At the detailed balance with unit sticking on optB88-vdW//rev-vdW-DF2 level, adsorbed CH3CCH on ε-TaN(10-11) (N termination) (remark: the same calculation in rev-vdW-DF2 missed its lab check on binding energies) shows a log10 of the rate constant for desorption in s⁻¹ at 200 °C of -18.9, a log10 of the rate constant for desorption in s⁻¹ at 300 °C of -12.5 and a log10 of the rate constant for desorption in s⁻¹ at 400 °C of -8.0.

According to transition-state theory on rev-vdW-DF2//r2SCAN+rVV10, the etch step H2O2(g) → H2O (near the surface, with no covalent bond to it) + O (on its neighbour Si and the site's own Si), with the surface's Si-Si (the named bond) parted (the first reaction of H2O2 near the Si-Si back bond of (*Si)2SiF2; once the site has reacted with 1 HF) on Si(111) with a full layer of H, one on each top Si atom (periodic surface cell, 1.15 nm² in area) (remark: r2SCAN+rVV10 missed its lab check on barriers; another bond may react more easily) has a log10(rate/s⁻¹) per free site, from the gas at 1 Torr and 25 °C of 1.2, a log10(rate/s⁻¹) per free site, from the gas at 1 Torr and 250 °C of 1.3, a log10(rate/s⁻¹) per free site, from the gas at 1 Torr and 600 °C of 1.6, a common logarithm of the elementary-step rate constant in s⁻¹ at 25 °C, referenced to the adsorbed state of 7.6, a common logarithm of the elementary-step rate constant in s⁻¹ at 250 °C, referenced to the adsorbed state of 9.3 and a common logarithm of the elementary-step rate constant in s⁻¹ at 600 °C, referenced to the adsorbed state of 10.2.

At the DFT (r2SCAN) level, Si dissolved in Ta2C (tantalum hemicarbide) in No. 164 (chemical potentials bounded by the elemental phases or spontaneous vacancy formation, competing compounds not considered) (remark: not checked against measurements) shows a Q_int (equilibrium, Ta-rich, from the most stable site) of 5.52 eV and a Q_int (equilibrium, C-rich, from the most stable site) of 5.49 eV.

According to HSE06 on r2SCAN+rVV10 geometries, an unsupported (111) nanosheet comprising 4 cationic layers of m-ZrO2 (P21/c) (clean slab) (remark: not checked against measurements; the k-mesh can miss a band edge) has a mean electron affinity χ of the two faces, referenced to the bulk conduction band minimum of 2.70 eV.

According to ωB97M-V/SMD//B3LYP-D4, the breaking of the Ti-O bond by HCl(aq) in titanium silicate modeled as the cluster Ti(OH)3-OSi(OH)3 (microsolvated by 3 additional H2O, c(preassociated etchant) = 1 mol/L, entering ligand first adds to the metal center) (remark: this method missed its lab check; includes the metal's uptake of water; the metal may hold too few waters; forms with a further bridge, which can be much lower, were left out) has a Gibbs free energy of association of the separated reactants into the reactant complex at 25 °C of -19.6 kJ/mol, a ΔG of TS1 for Ti-Cl bond formation at 25 °C with respect to the separate reactants of -15.9 kJ/mol, a free-energy difference at 25 °C (first intermediate, with the bond intact and a non-water entering group attached to the metal, minus separated reactants) of -23.9 kJ/mol, a free energy of the hydrogen-transfer transition state TS2 with respect to the isolated reactants at 25 °C of 7.8 kJ/mol, a relative Gibbs energy ΔG of INT2 (bond uncleaved, incoming non-water group bound to the metal, 25 °C, separated reactants as zero) of 1.5 kJ/mol and a ΔG(separated reactants → Ti-O cleavage TS3) at 25 °C of 18.2 kJ/mol.

At the ωB97M-V//ωB97X-D3(BJ) level, the vapor-phase elimination of atomic H from GaHBr to give GaBr (remark: not checked against measurements) shows a bond dissociation energy (BDE) at 0 K of 0.95 eV.

At the r2SCAN+rVV10//rev-vdW-DF2 level, Cl-covered NbSi2(10-12) surface with Si termination (atomic Cl adlayer) (slab area 1.53 × 10⁻¹⁴ cm² per cell) (remark: not checked against measurements; the surface itself rearranges; may be far too high, as forms that rebuild the surface were set aside) shows a mean formation energy per adsorbate at 12.4 per nm², against Cl2(g) of -1.72 eV.

At the DD-RSH-CAM level, a boron substitutional on arsenic in B3 aluminum arsenide shows a ZPL of the conduction-band-to-defect transition (initial charge state -1) of 1.32 eV, a relaxation energy E_rel (electron capture, initial charge -1) of 0.31 eV, an average phonon energy for electron capture in charge state -1 of 45 meV, a lower bound on the Huang–Rhys factor S for electron capture in charge state -1 of 6.9, a classical electron capture barrier ΔE_b (initial charge -1) of 0.81 eV and a peak photon energy emitted if electron capture by the -1 charge state is radiative of 1.00 eV.

According to r2SCAN+rVV10, the ligand transfer F* + SiCl4 → Cl* + SiFCl3, which hands Cl to the added Al atom (originally bonded to 5 F; already with 1 Cl in place of as many F) on alpha-AlF3 (01-12) slab with one surplus AlF3 formula unit on the surface (periodic surface cell, 1.92 nm² in area) has an equilibrium length of the newly formed Cl-Al bond in the optimized product structure of 2.38 Å.

At the a collision-limit estimate on ωB97M(2)//PBE0-D3(BJ) level, the gas-phase reaction Si(OMe)3(OSiH3) → Si(OMe)3 + OSiH3 (remark: not checked against measurements) shows an upper limit of log10 k∞ (k∞ in s⁻¹) at 200 °C of -46.8, an upper limit of log10 k∞ (k∞ in s⁻¹) at 300 °C of -35.3 and an upper limit of log10 k∞ (k∞ in s⁻¹) at 400 °C of -27.1.

At the DD-PBE0 level, O interstitial in amorphous In2O3 (site where the 0 charge state forms a peroxide anion, one O coordinated to three In at 2.21, 2.45 and 2.57 Å, the other to two In at 2.18 and 2.23 Å) (remark: a learned potential made the glass; not checked against measurements, and a related check on crystals missed; a single hole may be bound too weakly; one site in one model; a lower form of another sort isn't counted) shows a transition level ε(0/−) measured down from the CBM of 0.07 eV, a transition level ε(−/2−) measured down from the CBM of 1.32 eV, a transition level ε(0/−) measured from the VBM of 2.56 eV and a transition level ε(−/2−) measured from the VBM of 1.31 eV.

At the LAK on r2SCAN+rVV10 geometries level, 2H-MoSe2 (P63/mmc) with N on 6.25% of the Se sites (2.0×10²¹ cm⁻³) (bulk layered crystal, periodic array of neutral dopants, at the undoped r2SCAN+rVV10 lattice, no spin-orbit coupling) (remark: not checked against measurements; its carriers are neither clearly free nor bound) shows an energy of the conduction valley at 0.25 of the way from K to H relative to the band edge (undoped host) of 0.172 eV, a change on doping in the energy of the conduction valley at 0.25 of the way from K to H relative to the band edge of -0.300 eV and a depth of the valence valley at K below the valence band edge (undoped host) of 0.313 eV.

According to RPBE//rev-vdW-DF2, the reaction CuCl* + B* → Cu* + BCl* on Cu(111) (remark: the saddle is only one stage's, and another may be higher; a lower minimum lies just before the saddle; DFT didn't follow the whole path; the top lies below the separated reactants or products) has a ΔE‡ from the separately adsorbed reactants of -0.51 eV.

According to r2SCAN ΔSCF on r2SCAN+rVV10 geometries, a Si atom (bonded to 3 Cl and Si; one of 2 alike) of intact adsorbed Si2Cl6 on Ir(111) slab with a p(2×2) array of O adatoms in threefold fcc positions (¼ monolayer) (0.98 nm⁻² coverage) (remark: its lab check passed, but had no case like this; at best metastable, as a reacted form is lower) has a binding energy of the Si 2p3/2 photoemission line (zero at the Fermi level, calibrated using one measured line) of 102.56 eV.

According to scalar-relativistic ωB97M-V, an isolated pair of neutral P and Au atoms (lowest electronic state found, head-on collision, by centre-of-mass energy) (remark: not checked against measurements) has an apsis of the collision at 1000 eV of 0.588 Å and an apsis of the collision at 3000 eV of 0.4126 Å.

At the ωB97M-V on a saddle from the learned potential OrbMol-v2 level, the gas-phase reaction between WO2Cl2 and BCl3 yielding the addition product WO(BCl2O)Cl3 (remark: not checked against measurements; DFT didn't confirm this saddle) shows an E_el(TS) − ΣE_el(isolated reactants) for the singlet path of -4.5 kJ/mol.

According to transition-state theory on rev-vdW-DF2//r2SCAN+rVV10, the reaction [C2H3O2]* + Mo(cht)(CO)3 → [C2H3O2]Mo(cht)(CO)2* + CO (Mo(cht)(CO)3 = tricarbonyl(cycloheptatriene)molybdenum) at a full inhibitor layer of acetic acid (bound by AcOH + OH* → C2H3O2* + H2O; 3.4 per nm²) on amorphous SiO2 surface with an OH density of 4.1 nm⁻² (1.45 nm² slab cell, gas phase at 10 Pa) (remark: not checked against measurements; one patch of a glass that a learned potential made; the slab has a lower form; with estimated vibrations) has an Arrhenius activation energy for desorption of the gaseous product at 250 °C of 0.15 eV and a log10 k_des (k_des in s⁻¹) for the gaseous product at 250 °C of 12.1.

At the scalar-relativistic ωB97M-V level, an isolated pair of neutral Sb and Tl atoms (lowest electronic state found, head-on collision, by centre-of-mass energy) (remark: not checked against measurements; lacks spin-orbit coupling, which matters here) shows an apsis of the collision at 1 eV of 2.194 Å, an apsis of the collision at 3 eV of 2.046 Å, an apsis of the collision at 10 eV of 1.813 Å, an apsis of the collision at 30 eV of 1.566 Å and an apsis of the collision at 100 eV of 1.286 Å.

At the PBE0-D3(BJ)/SMD//B3LYP-D4 level, the reaction Si(SiH3)2(OH)-SiH3 + H3PO4 (Si-Si cleavage, aqueous, Si cluster model) (1 M etchant, +3 explicit H2O, direct reaction, no adduct formed) (remark: this method missed its lab check) shows an activation free energy at 25 °C (largest rise from the reactants or any earlier minimum) of 120.7 kJ/mol and a common logarithm of the transition-state theory (TST) rate per bond per second in 1 molar etchant at 25 °C of -8.3.

According to r2SCAN+rVV10, the reaction H2 → H* + H* on W(110), with half a layer of O in threefold hollows (2×1) (1.13 nm² cell) (remark: the saddle may be that of another motion) has a H-H distance at the transition state, for a bond that the reaction breaks of 0.76 Å, a TS imaginary frequency (lower bound) of 272 1/cm and a zero-point correction to the activation energy measured from the separated reactants of 0.06 eV.

According to ωB97M-V/SMD//B3LYP-D4, the aqueous cleavage of the Si-O bond of SiF2-O in the ring SiF2O(SiH2O)2 (a cluster model of strained SiO2) by F⁻ (microsolvated by 3 extra waters, 1 mol/L etchant, associative route) (remark: this method missed its lab check) has an electronic energy of the entrance-channel complex relative to the separated-reactant asymptote of -48.9 kJ/mol, an electronic energy of transition state 1 (silicon–fluorine bond formation) referenced to the infinitely separated reactants of -52.0 kJ/mol, an E_el(INT1, adduct) − E_el(separated reactants) of -78.1 kJ/mol, a TS2 electronic energy referenced to the free reactants (Si-O bond-forming step) of -65.6 kJ/mol, an electronic energy of the adduct intermediate IM2 with respect to the separated reactants of -91.6 kJ/mol and an electronic energy of the third transition state relative to the separated reactants (Si-O breaks and 3 H transfers) of -44.8 kJ/mol.

At the hybrid DFT (HSE06) level, interstitial nitrogen in β-silicon nitride (charge +2, spin 1/2, about Cs symmetry, nucleus: N with 1 N at 1.17 Å and 1 Si at 1.74 Å, part of the defect and with the most spin) shows an isotropic hyperfine parameter A_iso of ¹⁴N of 30.9 MHz, a dipolar hyperfine coupling T of ¹⁴N (A∥ = A_iso + 2T) of 33.6 MHz, a quadrupolar coupling constant C_Q for nitrogen-14 of 4.37 MHz, a η_EFG of 0.05, an integrated spin magnetization in the atom's Voronoi volume of 0.594 electrons and a l = 0 projected spin population in the atom's PAW sphere of 0.018 electrons.

At the ωB97M-V//ωB97X-D3(BJ) level, the gas-phase dissociation TiCp2Cl⁺ → TiCp2⁺ + Cl (remark: not checked against measurements) shows a ΔE_diss(0 K) of 3.16 eV.

At the r2SCAN+rVV10//rev-vdW-DF2 level, Cl loss from TiCl2* to give TiCl* and Cl* on the Si-terminated (210) facet of TiSi (axis convention b < c < a) (remark: the same calculation in rev-vdW-DF2 missed its lab check; the top lies below the separated reactants or products) shows a forward activation barrier from the adsorbed reactant of 1.00 eV.